crystal  space group  case  functional  remark  result
InGa2Al2P5  C2221  -  TM  -  hole mass (harmonic mean over directions) 0.320 m_e
cubic InCoZrMg  F-43m, cubic  -  mTASK  -  hole mass (harmonic mean over directions) 1.011 m_e
orthorhombic BiNS<sub>2</sub>F<sub>6</sub>  Cmmm, orthorhombic  sheared by +1.5% between the [100] and [010] axes  r²SCAN+D3(BJ)  doubtful  hole mass (harmonic mean over directions) 1.186 m_e
MgScInSiO6  R3  -  mBJ  doubtful  hole mass (harmonic mean over directions) 2.224 m_e
trigonal NiPt<sub>2</sub>Hf<sub>3</sub>Ge<sub>3</sub>  P3m1, trigonal  -  r²SCAN-L  -  hole mass (harmonic mean over directions) 0.414 m_e
monoclinic C<sub>31</sub>H<sub>19</sub>N<sub>3</sub>  Cc, monoclinic  (001) plane strained biaxially by -1.5%  r²SCAN+D3(BJ)  -  hole mass (harmonic mean over directions) 4.203 m_e; mean in-plane stress, positive in tension -0.118 GPa
monoclinic GaSc<sub>5</sub>N<sub>6</sub>  C2/m, monoclinic  (001) plane strained biaxially by +3%  GGA-PBEsol  doubtful: the gap is so narrow that the bands may be inverted  hole mass (harmonic mean over directions) 0.396 m_e
orthorhombic CO<sub>2</sub>  Pbcn, orthorhombic  under 6 GPa pressure  PBEsol+D3(BJ)  doubtful  hole mass (harmonic mean over directions) 2.171 m_e